crystal & symmetry & system & method & remark & result & observed \\
\hline
CaAu$_{3}$Cd$_{2}$ & P6$_{3}$/mmc, no. 194 & - & r2SCAN & - & shear elastic modulus 20 GPa; elastic modulus 54 GPa & - \\
CaLaCu$_{4}$(10$\bar{1}$2) & P6/mmm, no. 191 & - & r2SCAN & - & surface energy γ 0.89 J m-2 & - \\
Ca$_{3}$Cd$_{2}$As$_{2}$S$_{2}$ & R$\bar{3}$m, no. 166 & - & r2SCAN+rVV10 & - & calculated density 4.38 g/cm³; E$_{compound}$ − E$_{competing}$ phases 38 meV atom⁻¹; cohesive energy per atom 3.88 eV per atom & - \\
Bi$_{4}$AlGe$_{4}$O$_{14}$(AsO$_{4}$) & P$\bar{1}$, no. 2 & - & HSE06 & - & theoretical E$_{g}$^SOC 2.65 eV; calculated density 5.88 g/cm³; E$_{compound}$ − E$_{competing}$ phases 53 meV atom⁻¹ & - \\
Li2HgAl2S5 & C2221 & P on S's site & the study of a defect (r2SCAN, along one configuration coordinate) & - & RT width of the acceptor PL band 0.43 eV; defect electron-phonon coupling strength (Huang-Rhys S) 13.6 & - \\
Ta$_{6}$Ga$_{2}$Ge$_{9}$As & C2, no. 5 & - & r2SCAN & - & shear elastic modulus 116 GPa; elastic modulus 281 GPa & - \\
8H-silicon carbide & P6$_{3}$mc, no. 186 & - & r2SCAN & - & electron density-of-states effective mass 0.88 mₑ; hole density-of-states effective mass 2.40 mₑ; smallest vertical gap to the next band up among states near the conduction band edge 0.08 eV; electron effective mass in the lightest direction 0.34 mₑ; heaviest principal electron mass 0.62 mₑ; energy of the lowest opposite-spin conduction state above the conduction band minimum 0.00 eV & SiC (α, P63mc): electron mass = 0.6 m_e (averaged effective mass) \\
Li$_{2}$Pd$_{2}$Al & I4/mmm, no. 139 & - & PBEsol & - & calculated density 5.97 g/cm³; E$_{compound}$ − E$_{competing}$ phases 22 meV atom⁻¹; DOS at the Fermi level 0.28 per eV per atom & - \\
GaIr$_{2}$O$_{6}$ & P4$_{2}$/mnm, no. 136 & no spin & r2SCAN & - & cell volume per atom 10.4 Å³ per atom & - \\
KCuZrS$_{3}$ & P2$_{1}$/m, no. 11 & - & the study of doping limits (r2SCAN, against HSE06's band edges) & - & p-type doping limit above the VBM -0.66 eV; n-type doping limit below the CBM -0.25 eV & - \\
Ga$_{2}$Ge$_{2}$S$_{5}$ & Pna2$_{1}$, no. 33 & - & HSE06 & - & theoretical minimum direct band gap 2.89 eV; theoretical E$_{g}$^SOC 2.74 eV & - \\
ScGa$_{4}$N$_{5}$ & Cmc2$_{1}$, no. 36 & - & r2SCAN & - & net magnetic moment μ 0.00 μB/atom & - \\
CaHf$_{7}$O$_{15}$ & P1, no. 1 & - & r2SCAN & - & cell volume per atom 11.7 Å³ per atom & - \\
BaLuCuSe$_{3}$ & Cmcm, no. 63 & - & r2SCAN & - & bulk modulus 53 GPa & - \\
Zn$_{18}$InZr$_{20}$N$_{40}$ & P1, no. 1 & - & r2SCAN & - & shear elastic modulus 82 GPa; elastic modulus 215 GPa & - \\
GdFeO3-type YVO$_{3}$(121) & - & - & r2SCAN+U & with the H2O split & relative energy of adsorption ΔE$_{ad}$(H$_{2}$O) − ΔE$_{ad}$(NH$_{3}$) at a surface metal or metalloid ion -0.49 eV & - \\
Ba$_{3}$Ca(PF$_{6}$)$_{8}$ & Fmm2, no. 42 & - & HSE06+D3 & - & calculated density 3.02 g/cm³ & - \\
LiWO$_{2}$(001) & P$\bar{1}$, no. 2 & - & r2SCAN & may be polar & surface energy γ 1.11 J m-2 & - \\
MnNi$_{3}$Pt$_{4}$ & I4/mmm, no. 139 & - & r2SCAN & - & maximum on-site magnetic moment 3.92 Bohr magnetons; μ_0M_s 0.86 T; magnitude of the spin polarisation P at the Fermi energy 51 %; energy advantage of parallel spin alignment over the best alternative arrangement 15 meV per magnetic atom & - \\
Nb$_{7}$SeS & C2/m, no. 12 & - & r2SCAN & - & cell volume per atom 18.3 Å³ per atom & - \\
SnVO$_{4}$(010) & Cmmm, no. 65 & - & PET-MAD & - & machine learning force field (MLFF) energy of nondissociative H$_{2}$O adsorption at MLFF-relaxed geometries -1.22 eV & - \\
Ca3ScAlSiS8 & P21/c & - & r2SCAN & - & calculated density 2.49 g/cm³; E$_{compound}$ − E$_{competing}$ phases 102 meV atom⁻¹; cohesive energy per atom 4.78 eV per atom & - \\
Y$_{2}$NiCu$_{3}$ & P2$_{1}$/m, no. 11 & - & PBEsol & - & bulk modulus 99 GPa & - \\
Na4CaCr3O12 & I-42d & - & r2SCAN & - & cell volume per atom 13.5 Å³ per atom & - \\
LiGeO$_{2}$F & C2/m, no. 12 & - & r2SCAN+rVV10 & - & theoretical minimum direct band gap 5.17 eV & - \\
MnCrHfO$_{7}$ & R$\bar{3}$, no. 148 & - & r2SCAN+U+rVV10 & - & heat of formation -2.30 eV per atom & - \\
TlGaO$_{2}$ & R32, no. 155 & - & the study of doping limits (r2SCAN, against HSE06's band edges) & - & p-type doping limit above the VBM 0.38 eV; n-type doping limit below the CBM 1.01 eV; lower of the n-type and p-type doping limits 0.38 eV & - \\
AlSeBr$_{7}$ & Pc, no. 7 & - & evGW0 & - & theoretical band-gap energy 4.41 eV & - \\
NaCo3O6 & C2/m & (001) surface & PBEsol & - & surface energy γ 0.43 J m-2 & - \\
CaY$_{2}$O$_{4}$ & Fd$\bar{3}$m, no. 227 & - & r2SCAN & - & heat of formation -3.63 eV per atom & - \\
La$_{10}$C$_{2}$O$_{3}$N$_{5}$(102) & C2/m, no. 12 & - & r2SCAN+rVV10 & - & electron work function 1.73 eV & - \\
LaTaO$_{4}$ (lanthanum tantalate) & I4$_{1}$/amd, no. 141 & - & r2SCAN & - & bulk modulus 117 GPa & - \\